Simulation summary

We ran RPBE on r2SCAN geometries on vacancy-assisted Rh migration in Ni$_{3}$Si (trinickel silicide) (Pm$\bar{3}$m, cubic) (at a Ni lattice site with a paired Ni vacancy, rich limits bounded by the pure elements or by spontaneously forming vacancies, no competing compounds included) (remark: the same calculation in r2SCAN missed its lab check; an upper bound; diffusion in real samples may be far faster) and found that its diffusion activation energy at the equilibrium vacancy concentration under Ni-rich conditions is 2.38 eV and its diffusion activation energy at the equilibrium vacancy concentration under Si-rich conditions is 1.82 eV.
When La migration by the vacancy mechanism in NbN (P-6m2) (on Nb's site, paired with a vacancy of Nb, rich limits set by the pure elements or spontaneous vacancies, ignoring other compounds) is calculated with optB86b-vdW on r2SCAN geometries (remark: the same calculation in r2SCAN missed its lab check; diffusion in real samples may be far faster), the diffusion activation energy at the equilibrium vacancy concentration under Nb-rich conditions is 5.65 eV and the diffusion activation energy at the equilibrium vacancy concentration under N-rich conditions is 2.98 eV.
When vacancy-assisted Cd migration in RuSi (ruthenium monosilicide) (Pm$\bar{3}$m, cubic) (at a Ru lattice site with a paired Ru vacancy, rich limits bounded by the pure elements or by spontaneously forming vacancies, no competing compounds included) is calculated with optB86b-vdW on r2SCAN geometries (remark: the same calculation in r2SCAN missed its lab check; may not be converged with the cell's size; diffusion in real samples may be far faster), the diffusion activation energy at the equilibrium vacancy concentration under Ru-rich conditions is 4.43 eV and the diffusion activation energy at the equilibrium vacancy concentration under Si-rich conditions is 3.83 eV.
When vacancy-assisted Ni migration in TiSi (titanium monosilicide) (Pnma, orthorhombic) (replacing silicon, paired with a silicon vacancy, axes b < c < a, rich limits from the pure elements or spontaneous vacancy formation, competing compounds not considered) is calculated with optB86b-vdW on r2SCAN geometries (remark: the same calculation in r2SCAN missed its lab check; an upper bound; diffusion in real samples may be far faster), the diffusion activation energy at the equilibrium vacancy concentration under Ti-rich conditions is 3.83 eV and the diffusion activation energy at the equilibrium vacancy concentration under Si-rich conditions is 5.37 eV.
We ran optB86b-vdW on r2SCAN geometries on vacancy-assisted Ru migration in ZrSi$_{2}$ (zirconium disilicide) (Cmcm, orthorhombic) (substitutional on the Zr site, bound to V_Zr, lattice parameters c < a < b, chemical-potential bounds set by elemental phases or spontaneous vacancies, no competing compounds) (remark: the same calculation in r2SCAN missed its lab check; diffusion in real samples may be far faster) and found that its diffusion activation energy at the equilibrium vacancy concentration under Zr-rich conditions is 6.89 eV and its diffusion activation energy at the equilibrium vacancy concentration under Si-rich conditions is 4.88 eV.
We ran r²SCAN on vacancy-assisted In migration in Ti$_{2}$AlN (P6$_{3}$/mmc, hexagonal) (substitutional on the Al site, paired with V_Al) (remark: this method missed its lab check; diffusion in real samples may be far faster) and found that its diffusion activation energy at the equilibrium vacancy concentration, bulk Al reference is 3.88 eV.
We ran optB86b-vdW on r2SCAN geometries on Li migration by the vacancy mechanism in MoN (Pnma) (on Mo's site, paired with a vacancy of Mo, axes b < c < a, rich limits set by the pure elements or spontaneous vacancies, ignoring other compounds) (remark: the same calculation in r2SCAN missed its lab check; the perfect host can distort, which makes this less sure; a structure wasn't relaxed in its final electronic state; diffusion in real samples may be far faster) and found that its diffusion activation energy at the equilibrium vacancy concentration under Mo-rich conditions is 3.76 eV and its diffusion activation energy at the equilibrium vacancy concentration under N-rich conditions is 2.69 eV.
When vacancy-assisted Ti migration in Hf (hafnium) (P6$_{3}$/mmc, hexagonal) (substitutional on the Hf site, paired with V_Hf) is calculated with RPBE on r2SCAN geometries (remark: the same calculation in r2SCAN missed its lab check on differences between solutes), the activation energy of diffusion with equilibrium vacancies is 3.16 eV and the diffusion activation energy at constant vacancy concentration is 0.91 eV.
We ran optB86b-vdW on r2SCAN geometries on vacancy-assisted Y migration in Ru$_{2}$Al$_{3}$ (I4/mmm, tetragonal) (at a Ru lattice site with a paired Ru vacancy, rich limits bounded by the pure elements or by spontaneously forming vacancies, no competing compounds included) (remark: the same calculation in r2SCAN missed its lab check; an upper bound; diffusion in real samples may be far faster) and found that its diffusion activation energy at the equilibrium vacancy concentration under Ru-rich conditions is 4.71 eV and its diffusion activation energy at the equilibrium vacancy concentration under Al-rich conditions is 3.04 eV.
When vacancy-assisted vanadium migration in Os (osmium) (P6$_{3}$/mmc, hexagonal) (substitutional on the Os site, paired with V_Os) is calculated with RPBE on r2SCAN geometries (remark: the same calculation in r2SCAN missed its lab check on differences between solutes), the activation energy of diffusion with equilibrium vacancies is 6.01 eV and the diffusion activation energy at constant vacancy concentration is 2.94 eV.
When vacancy-assisted Cd migration in Ta$_{2}$AlC (P6$_{3}$/mmc, hexagonal) (substitutional on the Al site, paired with V_Al) is calculated with RPBE on r2SCAN geometries (remark: the same calculation in r2SCAN missed its lab check; diffusion in real samples may be far faster), the diffusion activation energy at the equilibrium vacancy concentration, bulk Al reference is 3.39 eV.
When Ca migration by the vacancy mechanism in TaN (P-62m) (on Ta's site, paired with a vacancy of Ta, rich limits set by the pure elements or spontaneous vacancies, ignoring other compounds) is calculated with RPBE on r2SCAN geometries (remark: the same calculation in r2SCAN missed its lab check; may not be converged with the cell's size; diffusion in real samples may be far faster), the diffusion activation energy at the equilibrium vacancy concentration under Ta-rich conditions is 6.10 eV and the diffusion activation energy at the equilibrium vacancy concentration under N-rich conditions is 4.13 eV.
When Ir vacancy hopping in IrSi (iridium monosilicide) (Pnma, orthorhombic) (matrix self-diffusion, conventional cell b < a < c, Δμ$_{i}$ ≤ 0 and vacancy E$_{f}$ ≥ 0 as the only bounds on the rich limits, no limits from other compounds) is calculated with r²SCAN (remark: this method missed its lab check; an upper bound; diffusion in real samples may be far faster), the diffusion activation energy at the equilibrium vacancy concentration under Ir-rich conditions is 4.78 eV and the diffusion activation energy at the equilibrium vacancy concentration under Si-rich conditions is 3.31 eV.
When Os migration by the vacancy mechanism in ZrN (Fm-3m) (on Zr's site, paired with a vacancy of Zr, rich limits set by the pure elements or spontaneous vacancies, ignoring other compounds) is calculated with PBEsol on r2SCAN geometries (remark: the same calculation in r2SCAN missed its lab check; a structure wasn't relaxed in its final electronic state; diffusion in real samples may be far faster), the diffusion activation energy at the equilibrium vacancy concentration under Zr-rich conditions is 5.84 eV and the diffusion activation energy at the equilibrium vacancy concentration under N-rich conditions is 2.86 eV.
We ran r²SCAN on vacancy-assisted Ir migration in HfN (hafnium nitride) (Fm$\bar{3}$m, cubic) (at a Hf lattice site with a paired Hf vacancy, rich limits bounded by the pure elements or by spontaneously forming vacancies, no competing compounds included) (remark: this method missed its lab check; diffusion in real samples may be far faster) and found that its diffusion activation energy at the equilibrium vacancy concentration under Hf-rich conditions is 3.64 eV and its diffusion activation energy at the equilibrium vacancy concentration under N-rich conditions is 2.76 eV.